Q: What does r2SCAN+U give for Al2 F1 H1 Mg2 Mn1 O19 P4 V3 (P1)?
A: The bulk elastic modulus is 60 GPa.

Q: What does r2SCAN give for CdZnSe2 (I-42d)?
A: The bulk elastic modulus is 58 GPa.

Q: What does r2SCAN give for YAlB4 (P6/mmm)?
A: The bulk elastic modulus is 181 GPa.

Q: What does r2SCAN give for Al1 Mn4 Ni3 (Imm2)?
A: The bulk elastic modulus is 136 GPa.

Task: estimate the r2SCAN+rVV10 result for Cd1 Mg3 Te4 (P-43m).
Answer: bulk elastic modulus 40 GPa

Task: estimate the r2SCAN result for Mo1 Nb1 Ti2 (Imm2).
Answer: bulk elastic modulus 150 GPa

Task: estimate the r2SCAN result for O3 Rb1 Sb1 (R-3).
Answer: bulk elastic modulus 69 GPa

Q: What does r2SCAN give for Ni8 Ti3 Zn5 (Pm-3m)?
A: The bulk elastic modulus is 175 GPa.

Q: What does r2SCAN give for Pt3 Th1 (Pm-3m)?
A: The bulk elastic modulus is 188 GPa.

Task: estimate the r2SCAN result for CuVO3 (Im-3).
Answer: bulk elastic modulus 242 GPa

Task: estimate the r2SCAN result for Rh4TcO8 (R-3m).
Answer: bulk elastic modulus 93 GPa

Task: estimate the r2SCAN+U result for Fe1 Mn1 O6 Sc2 (P31m).
Answer: bulk elastic modulus 189 GPa

Q: What does r2SCAN give for B3 Na1 Si1 (R-3m)?
A: The bulk elastic modulus is 112 GPa.

Task: estimate the r2SCAN+U+rVV10 result for FeI (F-43m).
Answer: bulk elastic modulus 39 GPa

Q: What does r2SCAN+U give for MgNi4O8 (R-3m)?
A: The bulk elastic modulus is 118 GPa.

Q: What does r2SCAN give for Ga1 Mn3 Ru1 V3 (R-3m)?
A: The bulk elastic modulus is 120 GPa.

Q: What does r2SCAN give for La3Co4Ni11 (Cmmm)?
A: The bulk elastic modulus is 137 GPa.

Task: estimate the r2SCAN result for N4 Si2 Ta1 (P6<sub>3</sub>/mmc).
Answer: bulk elastic modulus 109 GPa

Task: estimate the r2SCAN result for Ce1 Ir1 Os1 (Imma).
Answer: bulk elastic modulus 212 GPa

Q: What does r2SCAN+U give for Na2NiO2 (I4/mmm)?
A: The bulk elastic modulus is 51 GPa.

Task: estimate the r2SCAN result for MgBeWMoN4 (R3m).
Answer: bulk elastic modulus 277 GPa

Task: estimate the r2SCAN result for B4 Be1 H2 O8 (P2<sub>1</sub>).
Answer: bulk elastic modulus 130 GPa

Task: estimate the r2SCAN result for Mn1 Pd1 Pt1 (Pm).
Answer: bulk elastic modulus 178 GPa

When V2O3 (R-3c) is measured, the bulk modulus is 168.3 GPa (α-Al2O3 type (trigonal), single crystal, 273 K, adiabatic, Hill average, ultrasonic pulse).
Task: estimate the r2SCAN result for rhombohedral divanadium trioxide.
Answer: bulk elastic modulus 199 GPa